{"formula": "Mg8SiSn3", "sg": "No. 221", "xc": "OFR2", "remark": "doubtful: the gap is so narrow that the bands may be crossed or inverted", "theoretical smallest direct gap [eV]": 0.138}
{"formula": "TiCu3O4", "sg": "No. 8", "case": "(010) surface plane, slab thickness = 5.9 Å", "xc": "HSE", "remark": "doubtful: the gap is so narrow that the bands may be crossed or inverted", "theoretical smallest direct gap [eV]": 0.090}
{"formula": "Sb6S2Se2Te5", "sg": "C2/m", "case": "sheet, 2 layers", "xc": "GAM", "theoretical smallest direct gap [eV]": 0.683}
{"formula": "PtS2Cl2", "sg": "No. 12", "case": "2D form, 2L", "xc": "HSE06+D3", "theoretical smallest direct gap [eV]": 1.392}
{"formula": "Cu2HgGeSSe3", "sg": "No. 8", "case": "(010) surface plane, slab thickness = 8.0 Å", "xc": "HSE", "theoretical smallest direct gap [eV]": 1.933}
{"formula": "Fr2VOF5", "sg": "No. 107", "case": "(100) surface plane, slab thickness = 9.5 Å", "xc": "HISS+SOC", "theoretical smallest direct gap [eV]": 5.398}
{"formula": "ThOHCl", "sg": "No. 166", "case": "2D form, thickness 1 layer", "xc": "r²SCAN", "theoretical smallest direct gap [eV]": 4.538}
{"formula": "Sr2Pb", "sg": "No. 62", "case": "(001) surface plane, slab thickness = 15.1 Å", "xc": "HISS+SOC", "remark": "doubtful: the gap is so narrow that the bands may be crossed or inverted", "theoretical smallest direct gap [eV]": 0.055}
{"formula": "Pb4SnS2Se3", "sg": "No. 8", "case": "(010) surface plane, slab thickness = 4.2 Å", "xc": "HSE", "theoretical smallest direct gap [eV]": 2.034}
{"formula": "MgCdZnSe3", "sg": "No. 156", "case": "(11-20) surface plane, slab thickness = 10.4 Å", "xc": "GGA-PBEsol", "theoretical smallest direct gap [eV]": 1.755}
{"formula": "TaSe2H", "sg": "No. 160", "xc": "HSE06+D3", "theoretical smallest direct gap [eV]": 2.765}
{"formula": "K2Na2HgAs2", "sg": "No. 166", "case": "(11-20) surface plane, slab thickness = 13.3 Å", "xc": "MS0", "theoretical smallest direct gap [eV]": 0.866}
{"formula": "PbSnTe2", "sg": "No. 160", "xc": "DFT-LDA", "theoretical smallest direct gap [eV]": 0.965}
{"formula": "InGa2Sb3", "sg": "Cmc21", "case": "(110) surface, 8.6 Å film", "xc": "HSE", "theoretical smallest direct gap [eV]": 1.704}
{"formula": "InGa3AlSb5", "sg": "No. 8", "case": "(010) surface plane, slab thickness = 6.6 Å", "xc": "GGA-PBEsol", "remark": "doubtful: the gap is so narrow that the bands may be crossed or inverted", "theoretical smallest direct gap [eV]": 0.256}
{"formula": "KCNSe", "sg": "No. 14", "xc": "DFT-LDA", "theoretical smallest direct gap [eV]": 3.334}
{"formula": "AsSe2", "sg": "C2", "xc": "DFT-LDA", "theoretical smallest direct gap [eV]": 1.253}
{"formula": "MgHg2Se3", "sg": "No. 44", "case": "(010) surface plane, slab thickness = 12.9 Å", "xc": "HSE", "theoretical smallest direct gap [eV]": 1.590}
{"formula": "Ge9C", "sg": "No. 44", "case": "(100) surface plane, slab thickness = 3.8 Å", "xc": "r²SCAN", "theoretical smallest direct gap [eV]": 1.026}
{"formula": "NaH", "sg": "No. 225", "case": "(001) surface plane, slab thickness = 7.2 Å", "xc": "DFT-LDA", "theoretical smallest direct gap [eV]": 4.282}
{"formula": "MgCd3Zn2S6", "case": "(10-10) film, about 12 Å thick ({11-20} on the underlying hexagonal axes), with Se for the outermost S", "xc": "HSEsol", "theoretical smallest direct gap [eV]": 3.078}
{"formula": "CsLiTlBi", "sg": "No. 160", "case": "(11-20) surface plane, slab thickness = 7.3 Å", "xc": "BEEF-vdW", "theoretical smallest direct gap [eV]": 0.523}
{"formula": "Ru2CuO6", "sg": "No. 136", "case": "(100) surface plane, slab thickness = 9.0 Å", "xc": "HSE", "remark": "doubtful", "theoretical smallest direct gap [eV]": 0.269}
{"formula": "SrAg2Te2", "sg": "C2/c", "case": "(001) surface, 10.1 Å film", "xc": "GGA-PBEsol", "theoretical smallest direct gap [eV]": 1.476}
{"formula": "geikielite (MgTiO3)", "sg": "R-3", "case": "(10-11) surface, 16.7 Å film", "xc": "GGA-PBEsol", "theoretical smallest direct gap [eV]": 3.446, "experiment": "bulk MgTiO3 (R-3): band gap 3.7 eV (298 K)"}
{"formula": "SnHgSe2", "sg": "No. 160", "xc": "HISS", "theoretical smallest direct gap [eV]": 0.806}
{"formula": "CdHg4SSe4", "sg": "No. 119", "case": "(100) surface plane, slab thickness = 4.3 Å", "xc": "HISS", "theoretical smallest direct gap [eV]": 2.270}
{"formula": "tetragonal CsAgCl2", "case": "(100) surface plane, slab thickness = 7.4 Å", "xc": "HSEsol", "theoretical smallest direct gap [eV]": 4.047}
{"formula": "CdZn4Se2Te3", "sg": "No. 8", "case": "(010) surface plane, slab thickness = 6.3 Å", "xc": "HSE", "theoretical smallest direct gap [eV]": 2.573}
{"formula": "Ag2CdGeSe2Te2", "sg": "No. 42", "xc": "EV93", "remark": "doubtful: the gap is so narrow that the bands may be crossed or inverted", "theoretical smallest direct gap [eV]": 0.089}
{"formula": "InAsO4", "sg": "No. 141", "case": "(100) surface plane, slab thickness = 10.3 Å", "xc": "WC", "theoretical smallest direct gap [eV]": 1.819}
{"formula": "PtTeSe4", "sg": "No. 12", "case": "2D form, 3L", "xc": "r²SCAN+D3(BJ)", "remark": "doubtful: the gap is so narrow that the bands may be crossed or inverted", "theoretical smallest direct gap [eV]": 0.208}